transition-state theory on ωB97M-V//r2SCAN+rVV10 gives Mo(CO)6 adsorbed on a full inhibitor layer of isopropanol (bound by iPrOH + OH* → C3H7O* + H2O; 3.6 per nm²), less one molecule per cell, on amorphous Al₂O₃ with 7.2 OH per 100 Å² of surface (slab cell with a surface area of 1.11 nm²) (remark: not checked against measurements; one patch of a glass that a learned potential made; the slab has a lower form; with estimated vibrations) a Arrhenius activation energy of molecular desorption (250 °C) of 0.66 eV, a log10 of the rate constant of molecular desorption in s⁻¹ (150 °C) of 8.5, a log10 of the rate constant of molecular desorption in s⁻¹ (250 °C) of 10.1 and a log10 of the rate constant of molecular desorption in s⁻¹ (350 °C) of 11.1.
transition-state theory on ωB97M-V//r2SCAN+rVV10 predicts that Mo(CO)6 adsorbed on a full inhibitor layer of acetic acid (bound by AcOH + NH2* → C2H3O2* + NH3; 4.3 per nm²), less one molecule per cell, on NH₂/NH-terminated amorphous Si₃N₄ (4.3 NH₂/nm², 4.3 NH/nm²) (slab cell with a surface area of 1.16 nm²) (remark: not checked against measurements; one patch of a glass that a learned potential made; the slab has a lower form; with estimated vibrations) has a Arrhenius activation energy of molecular desorption (250 °C) of 0.56 eV, a log10 of the rate constant of molecular desorption in s⁻¹ (150 °C) of 9.7, a log10 of the rate constant of molecular desorption in s⁻¹ (250 °C) of 11.0 and a log10 of the rate constant of molecular desorption in s⁻¹ (350 °C) of 11.9.
transition-state theory on ωB97M-V//r2SCAN+rVV10 gives Mo(CO)6 adsorbed on a full inhibitor layer of CF3COOH (bound by CF3COOH + OH* → C2O2F3* + H2O; 3.4 per nm²), less one molecule per cell, on amorphous SiO2 with 4.1 OH per nm² (1.45 nm² cell) (remark: not checked against measurements; one patch of a glass that a learned potential made; the slab has a lower form; with estimated vibrations) a Arrhenius activation energy of molecular desorption (250 °C) of 0.58 eV, a log10 of the rate constant of molecular desorption in s⁻¹ (150 °C) of 9.5, a log10 of the rate constant of molecular desorption in s⁻¹ (250 °C) of 10.9 and a log10 of the rate constant of molecular desorption in s⁻¹ (350 °C) of 11.7.
transition-state theory on r2SCAN+rVV10 predicts that tetrakis(ethylmethylamido)hafnium adsorbed on (0001) face of ruthenium with atomic oxygen adsorbed in one of every four hcp hollows (2×2 periodicity) (slab cell with a surface area of 1.01 nm²) (remark: not checked against measurements; crowded by its periodic images) has a Arrhenius activation energy of molecular desorption (250 °C) of 2.97 eV, a log10 of the prefactor of molecular desorption in s⁻¹ (250 °C) of 23.4, a log10 of the rate constant of molecular desorption in s⁻¹ (150 °C) of -11.9, a log10 of the rate constant of molecular desorption in s⁻¹ (250 °C) of -5.1, a log10 of the rate constant of molecular desorption in s⁻¹ (350 °C) of -0.6 and a log10 of the rate constant of molecular desorption in s⁻¹ (450 °C) of 2.7.
transition-state theory on optB88-vdW//r2SCAN+rVV10 gives bis(ethylcyclopentadienyl)ruthenium adsorbed on a full inhibitor layer of butanethiol (bound by BuSH + OH* → C4H9S* + H2O; 3.3 per nm²) on amorphous HfO₂ with 6.7 OH per 100 Å² of surface (slab cell with a surface area of 1.19 nm²) (remark: not checked against measurements; one patch of a glass that a learned potential made; with estimated vibrations) a Arrhenius activation energy of molecular desorption (250 °C) of 0.92 eV, a log10 of the rate constant of molecular desorption in s⁻¹ (150 °C) of 7.3, a log10 of the rate constant of molecular desorption in s⁻¹ (250 °C) of 9.4 and a log10 of the rate constant of molecular desorption in s⁻¹ (350 °C) of 10.8.
transition-state theory on rev-vdW-DF2//r2SCAN+rVV10 gives (cyclopentadienyl)tris(dimethylamido)hafnium adsorbed on bare tungsten(110) (slab cell with a surface area of 1.13 nm²) (remark: this method missed its lab check on desorption; crowded by its periodic images; the adsorbed molecule has a nearly broken bond) a Arrhenius activation energy of molecular desorption (250 °C) of 3.56 eV, a log10 of the rate constant of molecular desorption in s⁻¹ (150 °C) of -20.8, a log10 of the rate constant of molecular desorption in s⁻¹ (250 °C) of -12.7, a log10 of the rate constant of molecular desorption in s⁻¹ (350 °C) of -7.2 and a log10 of the rate constant of molecular desorption in s⁻¹ (450 °C) of -3.3.
transition-state theory on rev-vdW-DF2//r2SCAN+rVV10 gives RuO4 adsorbed on a full inhibitor layer of trimethoxy(propyl)silane (bound by Si(nPr)(OMe)3 → SiC5H13O2* + CH3O*; 1.7 per nm²) on bare TiN(100) (1.78 nm² cell) (remark: not checked against measurements; with estimated vibrations) a Arrhenius activation energy of molecular desorption (250 °C) of 3.02 eV, a log10 of the rate constant of molecular desorption in s⁻¹ (150 °C) of -18.1, a log10 of the rate constant of molecular desorption in s⁻¹ (250 °C) of -11.3 and a log10 of the rate constant of molecular desorption in s⁻¹ (350 °C) of -6.6.